Simulation summary

| compound | space group | case | theory | remark | result |
|---|---|---|---|---|---|
| Ba4Fe3PbO12 | Im-3m | La substituting for Ba, 1 in 8 | N12 | doubtful | electron spin polarization in an energy window around EF -51.69 % |
| Fe3CoPtNi | P4mm | (110) surface, 7.5 Å film | PBEsol | doubtful | electron spin polarization in an energy window around EF -69.10 % |
| CuPtF6 | P-31c | neutral Pt interstitial, 48-atom cell | r2SCAN | doubtful | electron spin polarization in an energy window around EF -99.80 %; net μ_spin per cell 6 μB |
| Sr4RuFe3O12 | P4/mmm | neutral vacancy on the Fe sublattice (site 1 of 3), supercell of 40 atoms | r2SCAN | - | electron spin polarization in an energy window around EF 53.81 %; largest on-site spin moment 2.989 μB |